Computed values

At the DFT (r2SCAN) level, wurtzite AlN co-doped with Be (25% of cation sites) and Ge (25% of cation sites) (0 GPa, Al24Be12Ge12N48 quasirandom supercell, single configuration) (remark: the same calculation in r2SCAN+rVV10 missed its lab check) shows an electromechanical coupling coefficient k_t² of 2.1 %. According to HSE06 on r²SCAN geometries, an H atom (neighbours Zn at 1.77 Å (which has 3 O), In at 1.95 Å (5 O); nearest O at 2.74 and 2.82 Å; H at 1.74 Å) at an O vacancy holding two H (charge +1; as two H on metals; the missing O was bonded to 4 In and 1 Zn; nearest metals Zn at 1.9 Å, In at 2.4 Å, In at 2.6 Å, In at 2.8 Å and In at 2.8 Å) in amorphous In-Zn oxide (In:Zn = 5:1) (remark: a learned potential made the glass; the structure isn't a minimum in HSE06; this form is never the stable one in HSE06) has a Ns↑ − Ns↓ in the atom's PAW sphere of 0.110 electrons. According to r²SCAN with semicore states, an O atom (bonded to 2 Ga and 1 Zn at 1.87 to 2.01 Å) in amorphous phase of In-Ga-Zn-O with 1:3:2 cation stoichiometry (defect-free, melt-quenched sample 2) (remark: such values missed their lab check; a learned potential made the glass) has a C_Q(¹⁷O) of 5.61 MHz. According to hybrid DFT (HSE06), Ti replacing Zr in monoclinic ZrO2 (space group P21/c) (ground-state structure at each charge state q) (remark: the supercell may bias an open shell's anisotropy; not checked against measurements) has a (-1/-2) charge transition level above the VBM at -1.5% hydrostatic volume change of 5.259 eV, a (-1/-2) charge transition level above the VBM at +1.5% hydrostatic volume change of 5.092 eV, a CTL (-1/-2) referenced to the valence band edge, -2% in-plane biaxial strain on (001) of 5.434 eV, a CTL (-1/-2) referenced to the valence band edge, +2% in-plane biaxial strain on (001) of 4.957 eV, an ε(-1/-2) − E_VBM under [100] uniaxial stress at -1% strain of 5.238 eV and an ε(-1/-2) − E_VBM under [100] uniaxial stress at +1% strain of 5.106 eV. At the r²SCAN on HSE06 geometries level, Cu on Ti's site in rutile TiO2 (space group P42/mnm) (charge 0, spin 3/2, about C1 symmetry, nucleus: Ti with 6 O at 1.88 to 2.10 Å, 3.49 Å from the atom with the most spin) (remark: not checked against measurements; a lower, rearranged state exists) shows a quadrupole coupling constant eQV_zz/h for titanium-47 of -16.9 MHz. According to B2GP-PLYP-D3(BJ)//ωB97X-D3(BJ), the gas-phase dissociative ionization e⁻ + La(SMe)3 → La(SMe)2 + SMe⁺ + 2 e⁻ (remark: not checked against measurements) has a minimum energy thermochemically required for the reaction at 0 K of 13.03 eV. According to DFT (r2SCAN), interstitial Cl in amorphous In-Ga-Zn oxide (In:Ga:Zn = 2:1:1) (at a site where it rests at charge -1 as a chloride ion, with Cl bonded to Zn at 2.34 Å, Zn at 2.37 Å, Ga at 2.69 Å, Fermi level at the conduction band minimum, against ½Cl2) (remark: a learned potential made the glass; not checked against measurements; one site in one model) has an E^f (q = -1) of -0.57 eV. According to ωB97M-V//ωB97X-D3(BJ), the gas-phase reaction TiCl(NH3)⁻ → Ti(NH3) + Cl⁻ (remark: not checked against measurements; spin-contaminated) has a fragmentation energy at 0 K of 1.84 eV. At the rev-vdW-DF2//r²SCAN+rVV10 level, SiMe3(NHSiMe3) adsorbed on amorphous SiO2 with 4.1 Si-CH3 per nm² (not dissociated, surface concentration 0.69E14 cm-2) (remark: not checked against measurements; one small patch, and a learned potential made the glass) shows an adsorbate binding energy Eb (more negative = stronger binding) of -0.59 eV. According to PBEsol on rescaled r²SCAN geometries, a freestanding 1.69-nm-diameter nanowire oriented along the [110] direction of Ir (space group Fm-3m) (43-atom repeat unit) (remark: this method missed its lab check on elements' work functions) has a work function of 5.44 eV. According to r²SCAN+rVV10, P42/nmc tetragonal HfO2 containing 12.5% lanthanum and 6.25% tungsten on the metal sites (0 GPa, Hf26La4W2O64 quasirandom supercell, single configuration) (remark: the tetragonal cell is distorted, and is tetragonal only on average) has an effective coordination number of lanthanum of 7.6, a d_mean(La), bond length of 2.423 angstrom, an effective coordination number of hafnium of 6.4, a d_mean(Hf), bond length of 2.128 angstrom, an effective coordination number of tungsten of 5.0 and a d_mean(W), bond length of 1.872 angstrom. According to DFT (r2SCAN), an isolated 0.7 nm thick (10-10) slab of Ru (space group P63/mmc) (6-atomic-layer film, two Ru-terminated surfaces, each with a first interlayer distance of 0.78 Å as cleaved, 8.7 Cl adatoms per nm² in an ordered array on the upper one) (remark: magnetic here, unlike the bulk, perhaps spuriously; functionals differ widely on its moments) has a largest local magnetic moment on any atom of 0.45 μ_B, a lowest site magnetic moment (largest moment taken as positive) of 0.01 μ_B and a summed site magnetic moments Σm_i per 7-atom cell of 0.78 μ_B.